4H-SiC, hydrogen-titanium pair (H_{i}–Ti_{Si}), 4H polytype, charge 0, spin 1/2, on the quasi-cubic site of Si, about Cs symmetry, nucleus: Si with 4 C at 1.88 to 1.91 Å, 3.39 Å from the atom with the most spin by r2SCAN on HSE06 geometries (remark: this charge is never the stable one; the isotropic part lacks core polarization) => isotropic ²⁹Si hyperfine coupling a -16.2 MHz, axial ²⁹Si hyperfine coupling b (A∥ = a + 2b) -1.12 MHz
near-interface V_P, fully strained (pseudomorphic) In0.5Ga0.5P on GaAs(001), 6.3 Å into the In0.5Ga0.5P from interface 1, at a site bonded to 2 Ga + 2 In by r2SCAN meta-GGA (remark: one site in one model; the same calculation in HSE06 missed its lab check) => transition level above valence band of GaAs (+1/-1) 0.58 eV
alpha-Al2O3 (No. 167), tellurium atom occupying an oxygen lattice site, net spin 0 μB at charge +4 and 1 μB at charge +3 by HISS (remark: it has rearranged away from the named sites; one charge is never the lowest (negative U); an unsure charge correction; from an extrapolated curve; such barriers missed their lab check, and real ones can be far lower) => classical capture barrier from the configuration-coordinate curves (electron capture at charge +4) 2.24 eV
bixbyite Sc2O3, scandium vacancy defect, on the Sc site with 6 O neighbours at a mean 2.12 Å, net spin 1 μB at charge 0 and 0 μB at charge -1 by r2SCAN meta-GGA (remark: one charge is never the lowest (negative U); such energies were too low in their lab check) => vertical emission energy if radiative (electron capture at charge 0) 1.83 eV, vertical photoionization energy (electron release from charge -1) 4.27 eV, vertical emission energy if radiative (hole capture at charge -1) 0.16 eV, vertical photoionization energy (hole release from charge 0) 2.61 eV
gaseous PtOCl, name: chlorooxoplatinum by binary-encounter-Bethe (BEB) theory on G0W0 levels//ωB97X-D3(BJ) (remark: not checked against measurements; a ground state's spin is unsure; spin-contaminated) => electron-impact ionization rate coefficient (Maxwellian electrons, kT = 2 eV) 2e-16 m³/s, electron-impact ionization rate coefficient (Maxwellian electrons, kT = 3 eV) 1.8e-15 m³/s, electron-impact ionization rate coefficient (Maxwellian electrons, kT = 5 eV) 1.3e-14 m³/s, electron-impact ionization rate coefficient (Maxwellian electrons, kT = 10 eV) 7e-14 m³/s
zircon-type ZrSiO4, hydrogen-hydrogen pair (H_{i}–H_{i}), charge -1, spin 1/2, about C1 symmetry, nucleus: H with 1 H at 0.74 Å and 1 Zr at 2.29 Å, part of the defect, 2.74 Å from the atom with the most spin by HSE06 hybrid DFT (remark: this charge is never the stable one) => principal ¹H hyperfine value (smallest in size) 11.7 MHz, principal ¹H hyperfine value (middle in size) 20.3 MHz, principal ¹H hyperfine value (largest in size) 25.2 MHz
Zn2 cluster on Mo(110), lowest form found, unreacted with the surface by RPBE (remark: the same calculation in r2SCAN+rVV10 missed its lab check) => binding energy per atom against isolated adatoms (positive if bound) 0.04 eV, energy to detach one atom as an isolated adatom 0.09 eV, energy per atom relative to the bulk metal -0.44 eV, binding energy per atom against free atoms (positive if bound) 1.18 eV
α-cristobalite SiO2(101) with 4.9 single silanols per nm², reaction O-BCl2* + H2O2 → O-BCl(OOH)* + HCl (co-reactant's ligand exchange; following O-H* + BCl3 → O-BCl2* + HCl; the grafted B is bonded to one O of the surface), 1.63 nm² cell by RPBE//r2SCAN+rVV10 (remark: not checked against measurements) => adsorption energy before reaction (negative if bound) -0.14 eV, reaction energy (from the separated reactants to the separated products) -0.35 eV, reaction energy (from the separated reactants to the separated products, at the best site found) -0.59 eV, reaction energy (from the separated reactants to the adsorbed products, before desorption) -0.48 eV, desorption energy of the gaseous product 0.13 eV
rutile SnO2 (P42/mnm), Tc on Sn's site, charge +2, spin 1/2, about D2h symmetry, nucleus: O with 3 Sn at 2.04 to 2.07 Å, 5.67 Å from the atom with the most spin, mean of 4 alike by r2SCAN on HSE06 geometries => quadrupole coupling eQVzz/h of ¹⁷O 6.40 MHz, net spin on the atom (in its Voronoi cell) 0.001 electrons
Cl-terminated Si(111) with one Cl per top-layer Si atom, etch step (*Si)3SiCl + Br(g) → (*Si)2SiBrCl + *Si• (Br• breaking the Si-Si back bond), 1.15 nm² cell by HSE06-D3(BJ)//r2SCAN+rVV10 with a CCSD(T) cluster correction (remark: this method missed its lab check on barriers; semilocal DFT tends to lower or remove radicals' barriers; without the halogen atom's spin-orbit coupling) => transition-state energy (relative to the separated reactants) 1.29 eV
H at an interstitial site near the interface between the MoS2 monolayer and its amorphous Al2O3 overlayer, 0.1 Å into the monolayer MoS2 from interface 2, bonded to 1 O at charge +1, bonded to 1 Al at charge -1 by TASK (remark: one site in one model; shallow levels aren't counted; includes a wider rearrangement of the stack; its depth differs with its charge) => stable charge across the gap of monolayer MoS2 1 e
a-La2O3/a-HfO2 interface with a nearby oxygen vacancy, 2.3 Å into the amorphous La2O3 from interface 1, total charge +1, reaction: H in the O vacancy → the vacancy + H on a nearby anion by r2SCAN meta-GGA (remark: one path at one site in one model; not checked against measurements) => forward barrier 2.07 eV, reverse barrier 0.11 eV, reaction energy (final less initial state) 1.96 eV
reaction Ni(dmap)2* → Ni(CH3N(CH3)CH2C(CH3)O)(dmap)* + H* on Al/Ni-terminated NiAl(110) precovered with 11.0 H per nm², 1.64 nm² cell, dmap: 1-dimethylamino-2-propoxide by harmonic transition-state theory on optB88-vdW//rev-vdW-DF2 (remark: the same calculation in rev-vdW-DF2 missed its lab check on clean surfaces' barriers; the saddle has no imaginary mode on a rigid slab; may be too fast, as any rise to the separated fragments isn't counted) => log10 of the forward rate constant in s⁻¹ (200 °C) -4.5, log10 of the forward rate constant in s⁻¹ (300 °C) -1.6, log10 of the forward rate constant in s⁻¹ (400 °C) 0.4
reactant complex of the gas-phase ligand exchange TaH3Cp2 + AlCl3 → TaH3CpCl + AlCpCl2, singlet by ωB97X-D3(BJ) => Ta-C distance (bond that the reaction breaks) 2.38 Å, Ta-C Mayer bond order (bond that the reaction breaks) 2.18, Al-Cl distance (bond that the reaction breaks) 2.13 Å, Al-Cl Mayer bond order (bond that the reaction breaks) 1.05, Ta-Cl distance (bond that the reaction forms) 3.90 Å, Ta-Cl Mayer bond order (bond that the reaction forms) 0.05
zero-bias junction of w-AlN(0001) with Ti-terminated TiN(111) on both sides, 8 cation planes thick, rock-salt TiN strained to fit the film, abrupt single-domain model, with 1/3 N removed for each outermost cation at its top interface by spin-polarized r2SCAN+rVV10 on geometries relaxed without spin (remark: not checked against measurements) => energy difference between the polarities (polarized up minus down) 0.10 J/m²
aqueous-phase reaction SiF3-Si(GeH3)3 + H2O (Si–Si cleavage, SiGe cluster model), 3 further explicit waters, in pure water, associative path by ωB97M-V/C-PCM//B3LYP-D4 (remark: this method missed its lab check) => Gibbs energy of the reactant complex relative to the separated reactants (25 °C) 30.4 kJ/mol, Gibbs energy of the first transition state relative to the separated reactants (Si-O forms and H transfer, 25 °C) 56.5 kJ/mol, Gibbs energy of the first intermediate relative to the separated reactants (adduct, 25 °C) 31.5 kJ/mol, Gibbs energy of the second transition state relative to the separated reactants (Si-Si breaks, 25 °C) 92.5 kJ/mol, Gibbs energy of the second intermediate relative to the separated reactants (with the bond broken and a new group on the center, 25 °C) 85.9 kJ/mol, Gibbs energy of the product complex relative to the separated reactants (25 °C) -64.7 kJ/mol
gadolinium-doped wurtzite GaN (33.3% of cation sites), (0001) film at 0% biaxial strain, one quasi-random Ga32Gd16N48 cell, lowest unconstrained path found for polarization reversal in 48 formula units by DFT-LDA (remark: not checked against measurements) => switching barrier 53.1 meV per formula unit
the gas-phase protolysis Pt(CH3)(NH2)(cod) + NH3 → Pt(NH2)2(cod) + CH4, cod: 1,5-cyclooctadiene by PBE0-D3(BJ)//ωB97X-D3(BJ) (remark: the same calculation in ωB97M-V missed its lab check on transition metals' reaction enthalpies) => reaction enthalpy at 298 K -1.5 kJ/mol
bare W(110) slab, Co atom (in C11H10Co2O5; bonded to 4 C and Co, and to 2 W of the surface) of the adsorbed product of the step CCTBA → CO* + C11H10Co2O5* (CCTBA dissociates at its Co-C bond), coverage 0.88 per nm² by r2SCAN ΔSCF on r2SCAN+rVV10 geometries (remark: not checked against measurements; the product may have lower forms; less sure for a transition metal in a compound) => core-level Co 2p3/2 binding-energy shift (relative to Co bonded to 5 C and Co in gaseous CCTBA, after adding the adsorbate-free surface's work function) -3.07 eV, initial-state part of the Co 2p3/2 shift (relative to Co bonded to 5 C and Co in gaseous CCTBA, after adding the adsorbate-free surface's work function) -0.57 eV, final-state (screening) part of the Co 2p3/2 shift (relative to Co bonded to 5 C and Co in gaseous CCTBA, after adding the adsorbate-free surface's work function) -2.50 eV
elementary step CHCHCCHCHCHCCH* + O* → CHCHCCHCHCHCC* + OH* on Rh(100) by harmonic transition-state theory on optB88-vdW//rev-vdW-DF2 (remark: the same calculation in rev-vdW-DF2 missed its lab check on barriers) => log10 of the forward rate constant in s⁻¹ (200 °C, per site at unit coverages) 0.3, log10 of the forward rate constant in s⁻¹ (300 °C, per site at unit coverages) 2.5, log10 of the forward rate constant in s⁻¹ (400 °C, per site at unit coverages) 4.1, log10 of the backward rate constant in s⁻¹ (300 °C, per site at unit coverages) 4.5
C2H5-precovered Ru(10-15) (5.9 C2H5 per nm²) with adsorbed H2O, 1.35 nm² cell by RPBE//rev-vdW-DF2 (remark: the same calculation in rev-vdW-DF2 missed its lab check on clean surfaces; the layer has a lower arrangement that the search missed; the search may have missed a lower arrangement of the layer; it binds differently on the clean surface) => change in adsorption energy from the clean surface (positive if weaker) 0.59 eV
amorphous InGaO_x (In/Ga = 3/1), In atom (bonded to 5 O; 2.76 Å from the defect) at an O vacancy (charge 0; the missing O was bonded to 3 In and 1 Ga; nearest metals In at 1.5 Å, In at 2.4 Å, Ga at 2.5 Å, In at 2.6 Å and In at 2.8 Å) by r2SCAN meta-GGA (remark: such values missed their lab check, which had only other elements; a learned potential made the glass; it may ionize in a larger cell; includes a lasting rearrangement of the glass; the sign means little, as η is near 1) => quadrupole coupling C_Q of ¹¹⁵In -139 MHz, field-gradient asymmetry η 0.98
Si52N56H16 model of Si-rich a-SiN:H with 13% hydrogen content, reaction Si-H + H2 → Si-H + H2 of one molecule with one Si-H bond, at one 1.48 Å bond picked as typical, with the attacked Si bonded to 1 H and 3 N, and the leaving H to 1 Si, before the molecule comes by r2SCAN+rVV10 (remark: the glass is a bond-switching model) => Bader charge of the attacked Si 2.99 e, Bader charge of the leaving H -0.67 e
the reaction CCHCH2CHCCHCO* → CHCCHCH2CHC* + CO* on Pt(111) by rev-vdW-DF2 (remark: not checked against measurements) => reaction energy (each species adsorbed separately) -0.30 eV